Simulation summary

HSE06 predicts that B substituting for Si adjacent to Ge substituting for Si in alpha-quartz O2Si (charge +1, spin 1, about C1 symmetry, nucleus: O with 2 Si at 1.59 to 1.63 Å, 2.6 Å from the atom with the most spin) (remark: HSE06, which gave the structure, may spread the hole too far) has a principal ¹⁷O hyperfine value (smallest in size) of 2.30 MHz, a principal ¹⁷O hyperfine value (middle in size) of 2.35 MHz, a principal ¹⁷O hyperfine value (largest in size) of -11.6 MHz and a core-polarization part of the isotropic ¹⁷O hyperfine coupling of 3.77 MHz.
HSE06 gives a vacant Hf site in monoclinic HfO2 (charge -1, spin 1/2, about C1 symmetry, nucleus: O with 1 O at 1.32 Å and 2 Hf at 2.17 to 2.36 Å, 1.32 Å from the atom with the most spin) (remark: the state is in doubt) a principal ¹⁷O hyperfine value (smallest in size) of 21.2 MHz, a principal ¹⁷O hyperfine value (middle in size) of 24.9 MHz, a principal ¹⁷O hyperfine value (largest in size) of -143 MHz and a core-polarization part of the isotropic ¹⁷O hyperfine coupling of 44.4 MHz.